The reaction O-H* + CoCp2 → O-Co(C5H5)* + CpH (first ligand exchange) on silanol-terminated SiO2(101) in the α-cristobalite structure, αOH = 4.9 OH/nm² (single silanols only) (A = 1.63 nm² per surface cell) was studied in HSE06-D3(BJ)//r2SCAN+rVV10 (remark: r2SCAN+rVV10 missed its lab check on barriers; a higher saddle may lie on the way; a spin crossing wasn't calculated), where its activation barrier (from the adsorbed state) equals 1.18 eV, its transition-state energy (relative to the separated reactants) equals 0.41 eV and its reverse barrier (from the adsorbed products) equals 0.67 eV.
The etch step (*N)2(*NH)Zr(NH2) + HCl(g) → (*N)2(*NH)ZrCl + NH3(g) (HCl replacing NH2; Zr in place of the reacting Si atom; the site also has a dative bond to *NH) on β-Si3N4(0001) (NH2: 6.0 nm⁻², NH: 6.0 nm⁻²) (simulation cell of 1.50 nm²) was studied in HSE06-D3(BJ)//r2SCAN+rVV10 with a ωB97M-V cluster correction (remark: r2SCAN+rVV10 missed its lab check on barriers; a barrierless path may exist; a higher saddle may lie on the way; the saddle covers only a later part of the step; the saddle may be that of another motion), where its activation barrier (from the start of the path) equals 0.42 eV, its transition-state energy (relative to the separated reactants) equals -1.61 eV and its overall barrier (largest rise from any state to a later one, desorption included) equals 0.55 eV.
Within rev-vdW-DF2//r2SCAN+rVV10, the reaction Si-H* + SiCl4 → Si-SiCl3* + HCl (ligand exchange on a hydrogen-ended surface) on Si(111) with each surface Si atom capped by one hydrogen atom (in-plane supercell area of 1.15 nm²) (remark: not checked against measurements) is found to have an activation barrier (from the adsorbed state) of 2.43 eV, a transition-state energy (relative to the separated reactants) of 2.12 eV, a reverse barrier (from the adsorbed products) of 1.93 eV and an overall barrier (largest rise from any state to a later one, desorption included) of 2.43 eV.
The etch step NF3(g) → F (on 1 Pt) + NF2 (on 1 Pt) (NF3 breaking its N-F bond) on clean Pt(111) (surface area of 1.07 nm² per cell) was studied in rev-vdW-DF2//r2SCAN+rVV10 (remark: not checked against measurements; its electronic state is in doubt), where its activation barrier (from the adsorbed state) equals 0.19 eV, its transition-state energy (relative to the separated reactants) equals 0.06 eV, its reverse barrier equals 1.33 eV and its overall barrier (largest rise from any state to a later one) equals 0.19 eV.
The etch step (*Ge)(*Si)(*SiCl)GeCl + HCl(g) → (*Ge)(*Si)GeCl2 + *SiHCl (HCl breaking the Ge-Si dimer bond) on Si0.5Ge0.5(100)-(2×1):Cl (one Cl per dimer atom) (at the Ge that starts bonded to Cl at 2.16, Si at 2.41, Si at 2.47 and Ge at 2.44 Å, whose 2.47 Å bond breaks, 1.22 nm² cell) was studied in r2SCAN+rVV10 (remark: this method missed its lab check on barriers; a lower path may exist; one random arrangement of the alloy), where its activation barrier (from the adsorbed state) equals 1.82 eV, its transition-state energy (relative to the separated reactants) equals 1.65 eV, its reverse barrier equals 1.57 eV and its overall barrier (largest rise from any state to a later one) equals 1.82 eV.
The reaction triazole → C2H2N3* + H* (by N-H scission; triazole = 1,2,4-triazole) on clean Cu(111) (A = 0.88 nm² per cell) was studied in RPBE//r2SCAN+rVV10 (remark: r2SCAN+rVV10 missed its lab check on barriers), where its activation barrier (from the adsorbed state) equals 1.20 eV and its transition-state energy (relative to the separated reactants) equals 1.15 eV.
Within rev-vdW-DF2//r2SCAN+rVV10, the reaction O-H* + MoOCl4 → O-MoOCl3* + HCl (first ligand exchange) on hydroxylated m-HfO2(-111) (2.3 terminal OH nm⁻², 2.3 bridging OH nm⁻²) (A = 1.31 nm² per surface cell) (remark: r2SCAN+rVV10 missed its lab check on barriers; a lower path may exist) is found to have an activation barrier (from the adsorbed state) of 0.65 eV, a transition-state energy (relative to the separated reactants) of -0.69 eV and a reverse barrier (from the adsorbed products) of 1.10 eV.
Within r2SCAN+rVV10, the reaction O-H* + InCl3 → O-InCl2* + HCl (first ligand exchange) on a-InGaZnO4 at a surface coverage of 6.9 OH/nm² (in-plane supercell area of 1.16 nm²) (remark: this method missed its lab check on barriers; a lower path may exist; one patch of a glass that a learned potential made) is found to have an activation barrier (from the adsorbed state) of 1.33 eV, a transition-state energy (relative to the separated reactants) of -1.00 eV, a reverse barrier (from the adsorbed products) of 0.05 eV and an overall barrier (largest rise from any state to a later one, desorption included) of 1.70 eV.
Within optB88-vdW//r2SCAN+rVV10, the reaction O-H* + Hf(MeCp)2Me(OMe) → O-Hf(MeCp)2(OMe)* + CH4 (Hf(MeCp)2Me(OMe) = methoxo(methyl)bis(methylcyclopentadienyl)hafnium) on a-TiO2 with a surface OH coverage of 4.1 per nm² (A = 1.46 nm² per cell) (remark: r2SCAN+rVV10 missed its lab check on barriers; one patch of a glass that a learned potential made) is found to have an activation barrier (from the adsorbed state) of 0.45 eV and a transition-state energy (relative to the separated reactants) of -1.24 eV.
The reaction GaH(g) + H* → GaH2* (insertion in a surface bond) at a surface N atom on H/GaN(000-1) (fractional H surface coverage 0.75, slab supercell with 1.05 nm² surface area per side) was studied in r2SCAN+rVV10 (remark: not checked against measurements), where its activation barrier (from the adsorbed state) equals 1.25 eV, its transition-state energy (relative to the separated reactants) equals -0.34 eV and its reverse barrier equals 1.45 eV.
The reaction OH* + OctSH → C8H17S* + H2O (OctSH = 1-octanethiol) on a-Al2O3 with a surface OH coverage of 7.2 per nm² (A = 2.22 nm² per cell) was studied in optB88-vdW//r2SCAN+rVV10 (remark: r2SCAN+rVV10 missed its lab check on barriers; a lower path may exist; one patch of a glass that a learned potential made; the slab has a lower form), where its activation barrier (from the adsorbed state) equals 1.18 eV and its transition-state energy (relative to the separated reactants) equals -0.32 eV.